initially bare amorphous InGaZnO4 surface at an adsorbed HCl coverage of 12.0 nm⁻², surface area of 1.16 nm² per cell
functional: r²SCAN+rVV10
remark: a rebuilt layer, which a real surface needn't reach; from a provisional projection; one patch of a glass that a learned potential made
pre-modification mean ICOHP of the back bonds to O that survive, at surface In that becomes bonded to 1 added Cl: -4.25 eV

HF-covered rutile GeO2(110) (5.6 HF/nm², initially bare), surface area of 1.07 nm² per cell
functional: r²SCAN+rVV10
remark: from a provisional projection; sensitive to the slab's thickness
pre-modification mean ICOHP of the back bonds to O that survive, at surface Ge that becomes bonded to 1 added F: -6.25 eV
ICOHP_avg,after of retained Ge–O back bonds for surface Ge coordinated by 1 added F: -5.60 eV